Computed values

LAK + Landauer transport run on N-doped Σ11(113)[1-10] symmetric tilt grain boundary in bcc Mo, interstitial solute, areal density 3.04 nm⁻² (remark: the same calculation in r2SCAN missed its lab check on pure metals' clean boundaries; may not be converged) finished: solute contribution to the specific grain boundary resistance = 0.090 fΩ m², resistance-area product = 1.00 fΩ m², average probability of electron reflection = 54.1 %, Landauer conductance per unit area = 0.5403 ×10¹⁵ S/m²